Simulation summary

Calculations on lead titanium oxide (PbTi2O6) [Pbcn] with r2SCAN meta-GGA yield a magnetic moment of 0.00 μB/atom. Calculations on rubidium holmium bromide (RbHoBr4) [C2/c] with r2SCAN+rVV10 (remark: 4f moments left out) yield a magnetic moment of 0.00 μB/atom. Calculations on barium mercury oxide (Ba2HgO3) [R-3m] with HSE06 hybrid DFT yield a magnetic moment of 0.00 μB/atom. Calculations on thallium bismuth selenide [R-3m] with r2SCAN+rVV10 yield a magnetic moment of 0.00 μB/atom. With r2SCAN meta-GGA, we obtain for lutetium ruthenium hydride (LuRuH3) [Cmcm] a magnetic moment of 0.00 μB/atom. Calculations on the Rh-Au-Bi compound RhAuBi4 [P4/mmm] with r2SCAN+rVV10 yield a magnetic moment of 0.00 μB/atom. With r2SCAN meta-GGA, we obtain for PS4Sc5 [Immm] a magnetic moment of 0.00 μB/atom. With r2SCAN+rVV10, we obtain for 4Hb-tantalum disulfide (remark: the magnetic order is undecided) a magnetic moment of 0.00 μB/atom. Calculations on wurtzite zinc sulfide [P63mc] with HSEsol yield a magnetic moment of 0.00 μB/atom. With r2SCAN+D4, we obtain for Li2SiSe3 [Cmc21] a magnetic moment of 0.00 μB/atom. Calculations on CaV3O8 [P-1] with r2SCAN+U yield a magnetic moment of 0.00 μB/atom. With GGA-PBEsol, we obtain for Ho5NiPb3 [P63/mcm] (remark: 4f moments left out) a magnetic moment of 0.00 μB/atom. Calculations on ScMn2 [Cmcm] with r2SCAN meta-GGA yield a magnetic moment of 0.02 μB/atom. Calculations on tantalum tin carbide (Ta4SnC2) [Cmcm] with r2SCAN meta-GGA yield a magnetic moment of 0.00 μB/atom. Calculations on the Rh-Pt compound Rh7Pt2 [P-31m] with rev-vdW-DF2 yield a magnetic moment of 0.00 μB/atom. Calculations on AlSbTeZn [R3m] with GGA-PBEsol yield a magnetic moment of 0.00 μB/atom.